First-principles data

crystal	symmetry	system	functional	remark	principal ¹¹⁹Sn hyperfine coupling constant of smallest magnitude [MHz]	¹¹⁹Sn HFC tensor principal value (second largest in magnitude) [MHz]	largest-magnitude ¹¹⁹Sn A-tensor principal component [MHz]
rutile tin(IV) oxide	-	silicon incorporated on the tin sublattice (Si$_{Sn}$), charge +1, spin 1/2, about C2v symmetry, nucleus: Sn with 6 O at 2.03 to 2.24 Å, 2.24 Å from the atom with the most spin, mean of 2 alike	HSE06	the isotropic part lacks core polarization	92.0	96.5	113
indium gallium zinc oxide	P2/m	zinc-tin pair (Zn$_{Ga}$–Sn$_{In}$), Ga and Zn ordered in rows, charge +1, spin 1/2, on the In site with 6 O at a mean 2.19 Å, about Cs symmetry, nucleus: Sn with 6 O at 2.07 to 2.11 Å, part of the defect, 5.81 Å from the atom with the most spin	HSE06	the isotropic part lacks core polarization	3.38	3.92	3.92